At the rSCAN level, an ultrathin sheet of V<sub>2</sub>MoO<sub>8</sub> (-0.5% uniaxial strain along the shortest lattice vector) (remark: doubtful) shows an electron affinity of 7.25 eV.

At the PBE level, Ga3AlN4 (Cm) shows a mean electron effective mass of 0.20 electron masses.